Simulation summary

optB86b-vdW run on Fr₄ZnAsP (space group R3m, rhombohedral) finished: ΔHf = -0.40 eV atom⁻¹